First-principles data

Mg1 Ta3 in P4/mmm, #123 by HSE06 => enthalpy of formation 0.22 eV per atom
MnNi7 in Fm-3m, -2.25% biaxial strain in the (001) plane, other dimensions held by r2SCAN+rVV10 => net magnetization 1.02 Bohr magnetons per atom
In1 N3 Sc2 in P21/m, #11 by PET-OMAD-S (machine-learned potential) => mean atomic volume 11.6 Å³/atom
ZnCuSb2 in Amm2 by HISS+SOC => DOS near EF (about ±0.2 eV) 0.243 states/eV per atom, mean carrier speed at the Fermi energy 12.22 10⁵ m/s
Au1 Cd4 Zr1 in P6/mmm, #191 by r²SCAN => mean atomic volume 20.4 Å³/atom
Al2 O6 Zn3 in R3m, #160 by r2SCAN+rVV10 => enthalpy of formation -2.36 eV per atom
In1 La1 Si1 in P63/mmc, #194 by PBEsol => volumetric mass density 6.402 g cm⁻³, average nearest-neighbour interatomic distance 2.825 Å, lattice parameter a 4.449 Å, cell length c 8.529 Å, mean In-site bond distance (CN = 3) 2.569 Å
IrGaS in Pmn21 by HSE06 => computed direct band gap 1.558 eV
Al1 Au1 Ca1 in P-62m, #189, on the lattice of CaCuAl by PBEsol => phonon-induced electrical resistivity parallel to the basal plane at 300 K 19.20 micro-ohm cm, ρc (phonon-limited, 300 K) 17.34 micro-ohm cm, electron-phonon interaction constant lambda 0.327, mean free path le of conduction electrons at 300 K 8.619 nm
Cu4 O4 Pb1 Sr1 in I-4m2, #119 by MACE-MPA-0 (machine-learned potential) => highest zone-center phonon frequency of the computed cell 564.9 1/cm
L12 FeCu3 by SevenNet-0 (machine-learned potential) (remark: not the ground state) => bulk modulus B 135 GPa
ordered WSe1.25Te0.75 in P3m1, #156 by rVV10 => minimum optical phonon frequency ω_min at the Γ point (imaginary modes negative) 13.81 1/cm
orthorhombic CuGeO3 in Pmma, #51 by vdW-DF2 (remark: not the ground state) => net magnetization 0.02 Bohr magnetons per atom
B1 Ga1 N2 in P-4m2, #115 by PBEsol+D4 => mean atomic volume 8.3 Å³/atom
Al4 As3 In3 P4 in R3m, #160, at 2 GPa by r²SCAN => minimum optical phonon frequency ω_min at the Γ point (imaginary modes negative) 33.91 1/cm
Bi1 Cl1 I5 In2 K1 in P1, #1 by PET-MAD-S 1.6 (machine-learned potential) (remark: without LO-TO splitting) => highest optical phonon frequency at Γ 183 1/cm
Be1 Hg1 Te3 Zn1 in Imm2, #44 by GLLB-SC => electron band mass 0.10 m_e
Al3 Co2 Rh1 in Cmmm, #65 by r2SCAN+rVV10 => DOS near EF (about ±0.2 eV) 0.356 states/eV per atom
Mn1 Nb3 Ta2 in R-3m, #166 by MACE-MPA-0 (machine-learned potential) => enthalpy of formation 0.09 eV per atom
K1 Lu1 Se2 in P-3m1, #164, +2% biaxial strain in the (10-10) plane by PET-MAD-S 1.6 (machine-learned potential) => total energy per atom referenced to zero strain 5.870 meV per atom, direction-averaged in-plane stress σip (positive for tension) 1.551 GPa
Ga4 O8 Si1 in C2/m, #12, +4.5% biaxial strain in the (001) plane by r2SCAN+D4 => computed bandgap 2.72 eV
La1 O4 V1 in I41/a, #88, started as I41/a by r²SCAN => G_VRH 48.12 GPa, E_Hill 129.2 GPa, energy relative to the I41/amd phase 17.48 meV per atom, VRH Poisson's ratio 0.342, longitudinal sound velocity vl (polycrystalline) 6.193 km s⁻¹
CaLaZn in I4mm by r²SCAN => DOS near EF (about ±0.2 eV) 0.854 states/eV per atom, mean carrier speed at the Fermi energy 2.903 10⁵ m/s, direction-averaged ωp 2.772 eV, in-plane Drude plasma frequency 3.251 eV, c-axis Drude plasma frequency 1.381 eV, bulk resistivity × MFP, directional mean 22.69 10⁻¹⁶ Ω m²
Cd1 S1 in P42/mnm, #136, -1.2% uniaxial strain along [110] by evGW@r2SCAN => computed direct band gap 2.612 eV [observed: unstrained Cd1 S1 (hexagonal, P63mc): band gap 2.42 eV]
Bi1 Cl4 Sc3 Se4 in Cm, #8 by r2SCAN+D3(BJ) => enthalpy of formation -1.82 eV per atom
ordered Ga0.25Al0.75P0.5Sb0.5 in P-4m2, #115, +1% uniaxial strain along [001] by r²SCAN (remark: without LO-TO splitting) => highest optical phonon frequency at Γ 406 1/cm
Ag1 Al3 As2 Se2 in P-4m2, #115 by r²SCAN => harmonic mean of the directional hole effective masses 0.416 m_e
Ag5 Hf1 in P4/mmm, #123 by PBEsol => DOS near EF (about ±0.2 eV) 0.525 states/eV per atom
In2Al2Sb3As in P-4m2 by HSE06 => computed bandgap 1.01 eV
Ga2AlBAs4 in P-42m by PBEsol (remark: doubtful) => εs 14.5
B1 C3 Ti3 in P4/mmm, #123 by HSE06 => computed bandgap 0.00 eV
Cd1 In1 P1 S1 in R3m, #160 by PBE0 => computed bandgap 2.10 eV